DFT results

* a-SiOₓ (x = 1.5, Si44O66 model), reaction Si-O + H2 → Si-H + H-O of one molecule with one Si-O bond, mean over 3 typical bonds: rev-vdW-DF2 on r²SCAN+rVV10 geometries (remark: the same calculation in r2SCAN+rVV10 missed its lab check on reaction energies; the glass is a bond-switching model; at some sites the attacked bond doesn't fully break) reaction energy (from the free gas and the empty glass, negative if favourable) 1.61 eV
* breakdown of CCHCHCHCO already adsorbed on platinum (111) into CHCHCHC* and CO*: rev-vdW-DF2 (remark: not checked against measurements) reaction energy (each species adsorbed separately) -0.48 eV
* monoclinic HfO2(-111) hydroxylated to 2.3 terminal OH/nm² and 2.3 bridging OH/nm², reaction O-H* + O-SiH(NMe2)2* → (O)2SiH(NMe2)* + HNMe2 (later ligand exchange; following O-H* + SiH(NMe2)3 → O-SiH(NMe2)2* + HNMe2; the grafted Si is bonded to one O of the surface), 1.31 nm² cell: HSE06-D3(BJ)//r²SCAN+rVV10 (remark: not checked against measurements; other bonds change too; the by-product is still bonded) reaction energy (to the adsorbed products, before desorption) 0.81 eV
* reaction Cu(P(CH3)3)(acac)* → Cu(CH3C(O)CHC(CH2)O)(P(CH3)3)* + H* on Al/Cu-terminated η2-CuAl(001) (axes b < c < a), acac: acetylacetonate: r²SCAN+rVV10//rev-vdW-DF2 (remark: this method puts whole depositions too far uphill; a bond is so stretched that an adsorbate may be little more than its pieces) reaction energy (each species adsorbed separately) -0.66 eV
* Pd(111) bearing 1.0 terrace F per nm², etch step *Pd + *F → PdF(g) (the Pd is an adatom, and takes F from the terrace), 1.05 nm² cell: RPBE//r²SCAN+rVV10 (remark: not checked against measurements; its electronic state is in doubt; the open-shell product is less sure) reaction energy (to the separated products) 1.49 eV, desorption energy of the gaseous product 1.77 eV
* hydrogen-passivated germanium (001) surface with 2×1 periodicity, reaction GeH3SiH3(g) + H* → GeH3* + SiH4(g) (exchange with a surface group; the two bonds swap partners) at a surface Sn atom next to Ge, 2.56 nm² cell: ωB97M-V//r²SCAN+rVV10 (remark: not checked against measurements; the path's product lies well above the lowest) reaction energy (from the separated reactants to the separated products) 0.71 eV, reaction energy (from the separated reactants to the adsorbed products, before desorption) 0.52 eV, desorption energy of the gaseous product 0.19 eV
* the reaction Ni(CH3CH(CH2)NCHCHNCH(CH3)CH3)(iPr-dad)* → Ni(iPr-dad)* + CH3CH(CH2)NCHCHNCH(CH3)CH3* on Al-terminated NiAl(100), iPr-dad: 1,4-diisopropyl-1,4-diazabutadiene: RPBE//rev-vdW-DF2 (remark: this method puts whole depositions too far uphill) reaction energy (each species adsorbed separately) -1.66 eV
* OH-covered a-InGaZnO4 with 6.9 OH sites per nm², reaction O-H* + Zr(NMe2)4 → O-Zr(NMe2)3* + HNMe2 (first ligand exchange), 1.16 nm² cell: RPBE//r²SCAN+rVV10 (remark: not checked against measurements; one patch of a glass that a learned potential made) reaction energy (from the separated reactants to the separated products) -0.55 eV, reaction energy (from the separated reactants to the separated products, at the best site found) -0.72 eV, reaction energy (from the separated reactants to the adsorbed products, before desorption) -0.41 eV, desorption energy of the gaseous product -0.14 eV
* reaction Al(CH3CH(CH2)CH3)Br2* → Al(CH3CH(CH2)CH3)Br* + Br* on Al-terminated D023-ZrAl3(110): rev-vdW-DF2 (remark: this method puts whole depositions too far uphill) reaction energy (each species adsorbed separately) -0.10 eV
* the reaction Al(iPr-amd)(CH3)2* → Al(iPr-amd)(CH3)* + CH3* on Al-terminated Ni2Al3(10-11), iPr-amd: N,N'-diisopropylacetamidinate: rev-vdW-DF2 (remark: this method puts whole depositions too far uphill) reaction energy (each species adsorbed separately) -0.87 eV
* SiH2I2(ads) → SiH2I(ads) + I(ads) on Si-terminated tetragonal WSi2(112), CH3-precovered at 4.8 nm⁻², 1.24 nm² cell: RPBE//rev-vdW-DF2 (remark: not checked against measurements; the surface itself rearranges) reaction energy (each species adsorbed separately) 1.41 eV
* reaction cyclo[CH(O)CHCHCHCH]* → (Cp)* + O* on Rh(111) precovered with 9.9 O per nm², 1.01 nm² cell: optB88-vdW//rev-vdW-DF2 (remark: not checked against measurements; the layer rearranges into a higher form than its reference, and a lower one may exist; the search may have missed a lower arrangement of the layer) reaction energy (each species adsorbed separately) -0.36 eV